Computed values

A neutral vanadium antisite on the Hf site in hafnium vanadium sulfide HfVS4 in P-3m1 (relative to the pure elements, supercell of 36 atoms) was studied in rVV10, where its formation energy equals 2.29 eV.
Within r2SCAN+D3(BJ), a 2D sheet of ordered NiSe1.5S0.5 in C2/m (2L) is found to have a mean distance to the nearest neighbour of 2.312 Å, a height between the outermost atoms of 7.708 Å and a mean spacing of the layers of 5.001 Å.
the hafnium niobium titanium carbide Hf3Nb3TiC7 in Cm was studied in r2SCAN-L, where its density of states within about 0.4 eV of the Fermi level equals 0.256 states/eV per atom.
Within HSE06, Mg2Pb3GeSn2Se8 in C2/m (remark: doubtful: it includes the strain energy of another functional's geometry) is found to have an energy of mixing from MgPb2SnSe4 and MgGe2SnSe4 in the Cmmm structure of 2.464 meV/atom.
Sr3MgHf2Zr2Sb8 in C2/m was studied in PET-OMat-S (machine-learned potential), where its bulk modulus equals 51 GPa.
Within r²SCAN, K substituting for La (next to 2 As, 1 Sb and 3 Te) in La6Sb2AsTe3 in P-1 (1 in 18) is found to have a substitution energy of 1.33 eV.
Within r²SCAN, neutral Zn_i in intermetallic RhZnSn in F-43m (relative to the pure elements, supercell of 24 atoms) is found to have a formation energy of 0.10 eV.
Within r²SCAN, the (0 0 1) face of La3NPBi in P21/m (9.3-Å-thick slab) is found to have a surface energy of 0.64 J/m².